one H2 molecule on free-standing graphene with a divacancy, dissociated and chemisorbed
functional: r²SCAN+rVV10
remark: bonds of the sheet break open; one such state, which may not be the lowest
distance of its centre of mass from the sheet's mid-plane: 0.00 Å
lateral distance of its centre of mass from the defect's centre: 0.98 Å
Bader charge of the molecule's atoms together: 0.16 e
shortest distance from the molecule's H to the sheet's C: 1.08 Å
H-H distance between the molecule's formerly bonded atoms: 1.867 Å
largest displacement of an atom of the sheet: 0.60 Å